Q: What does r2SCAN give for an In atom (neighbours O at 2.01, 2.03, 2.17 and 2.54 Å; H at 1.82 Å; nearest metal Ga at 2.97 Å; 1.62 Å from the defect) at an O vacancy holding one H (charge 0; as H on metal; the missing O was bonded to 2 In, 1 Ga and 1 Zn; nearest metals In at 1.6 Å, Ga at 2.3 Å, Zn at 2.3 Å, In at 2.4 Å and Ga at 3.4 Å) in InGaZnO4 (amorphous, quench rate = 3 K/ps) (remark: a learned potential made the glass; it may ionize in a larger cell; this form is never the stable one in HSE06)?
A: The Ns↑ − Ns↓ in the atom's PAW sphere is -0.002 electrons, the p-electron spin moment of the atom within its PAW sphere is 0.001 electrons and the net spin of d character in the atom's projector augmented-wave sphere is 0.008 electrons.